First-principles data

amorphous phase of In-Ga-Zn-O with 3:1:1 cation stoichiometry, O atom (bonded to 2 In and 1 Ga at 1.79 to 2.08 Å), non-defective cell, melt-quench realization 8 by r2SCAN with semicore states (remark: such values missed their lab check; a learned potential made the glass) → NQCC C_Q for ¹⁷O 4.93 MHz
diamond-cubic Ge (space group Fd-3m), Sn on Ge's site next to interstitial Li, at the measured lattice, charge +1, C2v symmetry, atom: the defect's Li, with 9 Ge and 1 Sn as neighbours by r²SCAN → highest single-atom vibrational wavenumber with all other atoms frozen 359 cm^-1, middle principal Einstein frequency of the atom with the rest of the lattice held fixed 351 cm^-1, lowest principal Einstein frequency of the atom with the rest of the lattice held fixed 336 cm^-1
wurtzite AlN (space group P63mc), Zn on Al's site next to a vacancy of N, charge -2, atom: Al with 3 N at 1.90 to 1.94 Å and 1 Zn at 2.62 Å, 1.9 Å from the defect by r2SCAN ΔSCF (remark: such values missed their lab check, which had only other elements) → EB(Al 2p) − EB(Al 2p, perfect crystal) -1.79 eV, initial-state contribution to the Al 2p core-level shift relative to the perfect crystal -1.09 eV, screening contribution to the Al 2p binding-energy shift with respect to the pristine crystal -0.70 eV
α-Al2O3 (space group R-3c), carbon–magnesium complex (C_Al–Mg_Al), charge +2, spin 1, about C1 symmetry, nucleus: O with 4 Al at 1.88 to 2.05 Å, 4.47 Å from the atom with the most spin by HSE → isotropic part of the ¹⁷O hyperfine tensor -14.3 MHz, ¹⁷O anisotropic hfi parameter (A∥ − a)/2 -15.9 MHz, electric quadrupole interaction constant eQV_zz/h of O-17 -1.37 MHz, η_EFG 0.85, net spin within the atom's Voronoi cell 0.184 electrons, site-projected net spin of s character (PAW sphere) 0.005 electrons
a free-standing (010) film of 6 cation layers cut from polar orthorhombic (Pca21) Hf0.5Zr0.5O2, polar axis c, Hf and Zr in alternate planes, 2×1 cell, bare, doped with 2 N for O and 1 O vacancy per 53 Å² cell, dopants in the outermost cation layer by r2SCAN+rVV10 (remark: not checked against measurements; the k-mesh can miss a band edge) → vacuum level on the side nearer the dopants minus the valence band edge energy 7.24 eV, IE (face away from the dopants) 7.92 eV, electron affinity (E_vac − EC), near-dopant face 3.49 eV, electron affinity (EA) at the face farther from the dopants 4.17 eV, theoretical electronic band gap (counting any surface states) 3.75 eV
amorphous indium zinc oxide with an atomic In:Zn ratio of 1:3, O atom (bonded to 2 In and 1 Zn at 1.93 to 2.12 Å), non-defective cell, melt-quench realization 5 by r2SCAN with semicore states (remark: such values missed their lab check; a learned potential made the glass) → NQCC C_Q for ¹⁷O 4.66 MHz
defective SrTiO3 in the perovskite structure with 1 O vacancy and 2 Ti-site Er per 8 f.u., most favorable arrangement found, cell and ions relaxed, space group P1, pseudo-cubic axes with a ≤ b ≤ c, monodomain fixed-strain response at 0 K by DFT-LDA (remark: the same calculation in r2SCAN+rVV10 missed its lab check; the cell is polar, so this may be a frozen ferroelectric's response; omits the quantum motion that keeps real SrTiO3 non-polar) → average static dielectric constant 36.5, static relative permittivity along the a axis 34.9, b-axis static dielectric constant 47.3, c-axis static dielectric constant 27.3
the reaction Ni(CO)3* → Ni(CO)2* + CO* on Al-terminated NiAl(100) by harmonic transition-state theory on rev-vdW-DF2 (remark: this method missed its lab check on barriers) → log10 k_fwd (s⁻¹) at 200 °C 12.5, log10 k_fwd (s⁻¹) at 300 °C 12.5, log10 k_fwd (s⁻¹) at 400 °C 12.5, log10 of the reverse rate constant in s⁻¹ at 300 °C, per site at unit coverages 1.1
reaction Al(N(CH3)2)(Me-amd)* → Al(Me-amd)* + N(CH3)2* on Al/Cu-terminated θ-CuAl2(101), Me-amd: N,N'-dimethylacetamidinate by rev-vdW-DF2 (remark: this method missed its lab check) → activation energy from the adsorbed reactant 0.79 eV
monoclinic HfO2 (space group P2_1/c), calcium–tungsten complex (Ca_Hf–W_Hf), q = -1, S = 1/2, approximately C1 symmetry by r2SCAN on HSE06 geometries → net unpaired spin on all calcium atoms combined 0.00 electrons, net unpaired spin on all hafnium atoms combined 0.04 electrons, net unpaired spin on all oxygen atoms combined 0.23 electrons, net unpaired spin on all tungsten atoms combined 0.73 electrons
bare SnO2(110) (rutile), recoil ejection of O from the surface, recoil of the topmost O atom (2 O-Sn bonds to the surface) at 25° to the outward normal, random open azimuth, 1.29 nm² supercell at 0 K by r2SCAN molecular dynamics (remark: not checked against measurements; not converged with the k-mesh; from the kinematics of one elastic head-on hit from behind, so not a sputtering threshold) → kinematic minimum of the He ion energy for producing the threshold recoil 9.98 eV, kinematic minimum of the Ne ion energy for producing the threshold recoil 6.48 eV, kinematic minimum of the Ar ion energy for producing the threshold recoil 7.83 eV, kinematic minimum of the Kr ion energy for producing the threshold recoil 11.9 eV, kinematic minimum of the Xe ion energy for producing the threshold recoil 16.5 eV, incident e⁻ energy at the onset of ejection by direct momentum transfer 44.7 keV
H-covered Si(001)-2×1, strained by −1.5% in its plane, reaction H* + H* → H2(g) (recombinative desorption; both atoms leave one Si atom) with both atoms from the first of two neighbouring top atoms that aren't dimerised (SiH-H and SiH-H), 2.29 nm² cell by rev-vdW-DF2//r2SCAN+rVV10 (remark: r2SCAN+rVV10 missed its lab check on barriers; a higher saddle may lie on the way) → activation energy of the reverse reaction starting from the adsorbed products 0.04 eV
amorphous gallium zinc oxide with an atomic Ga:Zn ratio of 2:1, O atom (bonded to 2 Ga at 1.79 Å), non-defective cell, melt-quench realization 4 by r2SCAN with semicore states (remark: such values missed their lab check; a learned potential made the glass; the sign means little, as η is near 1) → NQCC C_Q for ¹⁷O 4.94 MHz
GaInO4Zn (space group R3m), manganese replacing zinc, ordered cell, q = +3, 2 unpaired spins, no phonon-electron scattering, n_def = 1e20 cm⁻³, isotropic average by r2SCAN + T-matrix and Boltzmann transport (remark: this method missed its lab check on dopants that give free carriers; the defect's scattering is probably a little low; leaves out scattering by the defect's spin or reorientation; the real, disordered material conducts heat much less well; probably a little high, from the phonon mesh) → reduction in lattice thermal conductivity at 300 K 33 %, increase in inverse thermal conductivity at 300 K 21 m K/kW
LaCu2Si2 (space group I4/mmm), (101) top surface, current in that plane and perpendicular to [010], single crystal with fully diffuse surfaces by r2SCAN + a Boltzmann size-effect model (remark: not checked against measurements; its bulk resistivity comes from a calculation that missed its lab check) → ρ(295 K) of a square wire, w = h = 5 nm 37.7 μΩ·cm, ρ(295 K) of a square wire, w = h = 10 nm 25.1 μΩ·cm, ρ(295 K) of a square wire, w = h = 20 nm 18.6 μΩ·cm
rutile F2Mg, bismuth replacing magnesium by r²SCAN → nearest-neighbour Bi–F distance, charge state -3 2.37 angstrom, distance of the Bi atom from the lattice site, charge -3 0.98 angstrom
amorphous indium zinc oxide with an atomic In:Zn ratio of 1:2, O atom (bonded to 1 In and 3 Zn; 2.88 Å from the defect) at an O vacancy holding one H (charge -1; as H on metal; the missing O was bonded to 2 In and 2 Zn; nearest metals Zn at 1.9 Å, In at 1.9 Å, Zn at 2.4 Å, In at 2.6 Å and Zn at 3.0 Å) by r²SCAN (remark: such values missed their lab check; a learned potential made the glass; it may ionize in a larger cell; metals trap two of the electrons, and in HSE06 such forms are almost never as stable as charge +1; the sign means little, as η is near 1) → NQCC C_Q for ¹⁷O 3.47 MHz, quadrupolar asymmetry 0.95
tetragonal HfO2:Se (P42/nmc), 3.12% anion-site substitution, fully relaxed Hf32O62Se2 supercell by DFT-LDA (remark: not checked against measurements; the tetragonal cell is distorted, and is tetragonal only on average) → theoretical electronic band gap (counting any defect levels) 2.60 eV
GaN, manganese–beryllium complex (Mn_Ga–Be_i), charge +2, Cs symmetry, local vibrational mode: the 7th highest of 7, in a phonon gap by r²SCAN (remark: its lab check passed, but had no case like this) → Δω_harm (¹⁴N → ¹⁵N at an N site 1.64 Å from the defect Be) -7.0 cm^-1
yttrium-doped HfO2 in the polar Pca2_1 phase, Y on 6.25% of cation sites with compensating V_O on 1.56% of O sites, (111) film, -2% biaxial strain, Hf30Y2O63 SQS cell, homogeneous polarization switching with polar and spacer layers interchanged by r2SCAN+rVV10 (remark: not checked against measurements) → barrier height for polarization switching 60.3 meV per formula unit, energy of the polarization-reversed state with respect to the starting state, for a fixed dopant arrangement 17.8 meV per formula unit, switched charge density along c divided by two (Ps) 53.1 μC cm⁻², Ps (⊥ film plane) 31.6 μC cm⁻²
the reaction CNH* → CN* + H* on Al-terminated Ni2Al3(10-11) by rev-vdW-DF2 → d(N–H) at the transition state for the bond being cleaved 1.52 angstrom, magnitude of the imaginary vibrational wavenumber at the saddle point, slab kept rigid 1091 cm^-1, net Bader charge of the adsorbate at the transition state -2.23 e, ZPE(TS) − ZPE(reactant state) -0.17 eV
gallium vacancy near the heterointerface of pseudomorphic Al0.25Ga0.75N grown on GaN(0001), d = 3.6 Å from interface 1 into GaN, (0001) Ga-face of GaN abutting Al0.25Ga0.75N, NN: 4 N by HSE (remark: one site in one model; the defect moves or rebonds away from this site; includes a wider rearrangement of the stack; this method missed its lab check) → thermodynamic charge transition level ε(+4/+3) referenced to the GaN valence band maximum 0.15 eV, trap level (+4/+3) below EC of GaN 3.06 eV, thermodynamic charge transition level ε(+4/+3) referenced to the Al0.25Ga0.75N valence band maximum 0.40 eV, trap level (+4/+3) below EC of Al0.25Ga0.75N 3.32 eV
elementary step CH3CH2CH2C* + * → CH3CH2CHC* + H* on Ir(100) by harmonic transition-state theory on RPBE//rev-vdW-DF2 → log10 k_fwd (s⁻¹) at 200 °C 6.9, log10 k_fwd (s⁻¹) at 300 °C 8.0, log10 k_fwd (s⁻¹) at 400 °C 8.8, log10 of the reverse rate constant in s⁻¹ at 300 °C, per site at unit coverages 7.3
amorphous In-Ga oxide (In:Ga = 3:1), Ga atom (bonded to 5 O; 3.44 Å from the defect) at interstitial H (charge -1; as a hydroxyl; nearest metals Ga at 2.3 Å, Ga at 2.4 Å, In at 2.8 Å, In at 3.0 Å and In at 3.1 Å) by LAK on r2SCAN geometries (remark: such values missed their lab check; a learned potential made the glass; it may ionize in a larger cell; metals trap two of the electrons, and in HSE06 such forms are almost never as stable as charge +1) → gallium-71 quadrupolar coupling C_Q 11.3 MHz